Calculated properties

According to r2SCAN+rVV10, the ligand transfer F* + Hhfac → hfac* + HF, which hands hfac to a top Al atom (originally bonded to 5 F) on (11-20)-oriented α-AlF3 (1.39 nm² supercell) has a length of the O–Al bond formed in the reaction, in the product geometry of 1.84 Å.